Crystal & Space group & Case & Functional & Remark & Energy of formation [eV] \\
\hline
ordered Ta$_{0.8}$Nb$_{0.2}$ & I4/m & neutral Nb vacancy, 25-atom host supercell, Nb-rich regime & r2SCAN+SOC & doubtful: it includes the strain energy of another functional's geometry & 3.12 \\
La$_5$Tl$_3$ & C2/c & neutral Tl self-interstitial, 32-atom host supercell, Tl-rich regime & DFT (PBEsol) & - & 0.73 \\